Compound  Space group  System  Method  Remark  Result
H/Si(100)-(2×1) (1 H per dimer atom) vs a-SiO2 (OH density 4.1 nm⁻²)  -  initial uptake of TiI4 with no inhibitor, precursor at 10 Pa  transition-state theory on r2SCAN+rVV10 (no better than guessing on published processes)  this method missed its lab check on sticking probabilities; first steps on ideal surfaces, not a film's selectivity; one patch of a glass that a learned potential made; the limits are for a further step that takes 1 s or no time; the slab has a lower form; this approach missed its lab check on selectivity; uptake on SiO2 may be too low  lower-limit uptake-rate ratio of hydrogen-passivated silicon to SiO2 at 250 °C (log10 scale) -15.3; lower-limit uptake-rate ratio of hydrogen-passivated silicon to SiO2 at 400 °C (log10 scale) -11.7; lower-limit uptake-rate ratio of hydrogen-passivated silicon to SiO2 at 550 °C (log10 scale) -9.4; log10 uptake rate ratio (H-terminated Si/SiO2, 250 °C, upper bound) -9.1; log10 uptake rate ratio (H-terminated Si/SiO2, 400 °C, upper bound) -6.9; log10 uptake rate ratio (H-terminated Si/SiO2, 550 °C, upper bound) -5.4
the product complex of the gas-phase ligand exchange NbF5 + AlI3 → NbF4I + AlFI2  -  singlet  ωB97X-D3(BJ)  -  r(Nb–F) of the scissile bond 2.15 angstrom; Mayer bond order of the Nb–F bond broken in the reaction 0.33; r(Al–I) of the scissile bond 5.12 angstrom; Mayer bond order of the Al–I bond broken in the reaction 0.00; Nb–I separation for the bond created by the reaction 2.58 angstrom; Mayer bond index of the Nb-I bond that the reaction creates 1.33
tetragonal tungsten nitride W2N  I41/amd  chlorine atoms randomly occupying nitrogen lattice sites, 12.0 per 100 lattice sites, or 36% of the N sites  PBEsol  the lattice partly rebuilt itself on relaxing; a cell changed shape, which a film might not allow; not fully relaxed  typical Cl–Cl nearest-neighbor distance 2.84 angstrom; typical nearest-neighbor distance from Cl to N 2.82 angstrom; typical nearest-neighbor distance from Cl to W 2.38 angstrom; typical N–N nearest-neighbor distance 2.80 angstrom; typical nearest-neighbor distance from N to W 2.03 angstrom; typical W–W nearest-neighbor distance 2.60 angstrom
aqueous cleavage of the Si-N bond of Si(OSi(OH)3)(OH)2-NHSiH3 (a cluster model of nitride with silica on it) by HF with H3O⁺  -  3 further explicit waters, etchant at 1 mol/L, its parts already together, associative path  ωB97M-V/SMD//B3LYP-D4  this method missed its lab check; the change with temperature is unreliable; ωB97M-V's Si-N barriers are far below those from measured etch rates  maximum Gibbs energy rise from the reactants or any minimum to a later transition state at 80 °C 39.5 kJ mol⁻¹; log10 of the per-bond transition state theory rate in s⁻¹ at 80 °C with 1 M preformed etchant complex 7.0
free-standing Hf0.5Zr0.5O2 slab (parent phase: polar orthorhombic Pca21, orientation: (100), cation layers: 4)  -  polar axis c, Hf and Zr in alternate planes, with 2 × (O replaced by 2 F) on each face per 26 Å² cell  r2SCAN+rVV10  not checked against measurements  mean nearest-neighbor cation–anion distance in cation layer 1 from the polarization's positive face 2.090 angstrom; mean nearest-neighbor cation–anion distance in cation layer 2 from the polarization's positive face 2.143 angstrom; mean nearest-neighbor cation–anion distance in cation layer 3 from the polarization's positive face 2.143 angstrom; mean nearest-neighbor cation–anion distance in cation layer 4 from the polarization's positive face 2.085 angstrom
cubic calcium fluoride CaF2  Fm-3m  As diffusing interstitially, path: the lowest for long-range travel within one plane, charge -1  DD-r2SCAN  a rival form or path lies close; not checked against measurements  lowest eigenvalue of the saddle-point elastic dipole tensor relative to the orientation-averaged ground state (positive for lattice expansion) -5.5 eV; middle principal value of the elastic dipole difference between the transition state and the orientational average of the ground state, positive for expansion -0.4 eV; max. principal value of the migration dipole tensor, transition state minus orientational average of the ground state (> 0 for expansion) 9.3 eV
a-InGaZnO4 at a low density of 5.24 g/cm³  -  O atom (bonded to 2 In and 1 Zn at 1.92 to 2.05 Å), defect-free, quenched sample 1  LAK on r2SCAN geometries  such values missed their lab check; a learned potential made the glass; the sign means little, as η is near 1  NQCC C_Q for ¹⁷O -4.85 MHz
gas-phase reaction Si(CH3)3(OCH3) + Si(O)(OSiH3)3 → Si(CH3)3(OCH2) + Si(OH)(OSiH3)3  -  second reactant: a molecular model of a non-bridging oxygen, which is an Si-O radical; surface modeled: silica  ωB97X-D3(BJ)  -  distance between the C and H atoms of the reacting bond in the first reactant 1.11 angstrom; BO_Mayer(C–H) of the reacting bond in reactant 1 0.97; q_Hirshfeld(C) at the reaction site in the first reactant -0.03 e
tetragonal PbTiO3  -  substitutional Ge on the Pb site (Ge_{Pb})  G₀W₀@r2SCAN + r2SCAN relaxation energies  a charge may not be stable; the host's gap is unsure; not converged with the cell's size; not checked against measurements  trap level E_t − E_v (2+/+) 1.37 eV; trap level E_t − E_v (+/0) 1.02 eV
gas-phase reaction ScCp3 + NH3 → ScCp2(NH2) + CpH  -  -  CCSD(T)//PBE0-D3(BJ)  not checked against measurements  reaction enthalpy at 298 K 13.7 kJ mol⁻¹
near-interface Si dangling bond backed by three N, Si3N4 on the polar faces of GaN  -  5.1 Å into the amorphous Si3N4 from interface 2, the N face, (000-1), of GaN against Si3N4, total charge 0, reaction: Si-H + HF → Si-F + H2  r²SCAN  one path at one site in one model; only H's modes are counted; not checked against measurements  ZPE correction to E_a,fwd with ordinary hydrogen (protium) -0.126 eV; ZPE correction to the forward barrier (D) -0.089 eV; ZPE correction to the reverse activation energy (H) -0.092 eV; zero-point correction to the reverse barrier with deuterium -0.065 eV; ZPE correction to ΔE_rxn with ordinary hydrogen (protium) -0.034 eV; ZPE correction to ΔE_rxn with D in place of H -0.024 eV
H2O2/Cu(111) adsorption system  -  -  rev-vdW-DF2  -  ΔZPVE on adsorption 0.02 eV; net adsorbate charge (Bader partitioning of the electron density) -0.06 e; Δφ on adsorption at 0.9 nm² per adsorbate 0.07 eV; upper end of the adsorbate's harmonic vibrational spectrum 3525 cm-1